DFT results

## (011) Ti$_{5}$Ru surface (space group C2/m)
r2SCAN meta-GGA results
WF: 3.39 eV

## (110) InSb$_{2}$Te surface (space group P4/mmm)
r²SCAN+rVV10 results
WF: 4.28 eV

## (100) Sc$_{2}$V$_{3}$Si$_{4}$ surface (space group P2$_{1}$/c)
r2SCAN meta-GGA results
WF: 4.57 eV

## (103) Fe$_{3}$Ir$_{4}$ surface (space group I4/mmm)
r2SCAN meta-GGA results
WF: 4.52 eV